Computed values

Task: estimate the r2SCAN+U result for the β-cobalt sulfate (100) surface (outermost layer a half layer of Co, subsurface 3 O, from the bulk band edges).
Answer: electron affinity χ 4.0 eV

Task: estimate the HSE06 result for the orthorhombic LaAuO3 (110) surface (Pbcm, No. 57) (outermost layer 2 O, subsurface La, from the bulk band edges).
Answer: electron affinity χ 2.1 eV

Q: What does r2SCAN+rVV10 give for the monoclinic C6H16Ag2Cl4N2 (10-2) surface (P2_1/c, No. 14) (outermost layer 2 H (out of 3 H), subsurface C, H (out of 3 H) and Cl, from the bulk band edges)?
A: The electron affinity χ is 2.7 eV.

Task: estimate the r2SCAN result for the triclinic CuIrF6 (010) surface (P-1, No. 2) (outermost layer F, subsurface 2 F, from the bulk band edges).
Answer: electron affinity χ 7.3 eV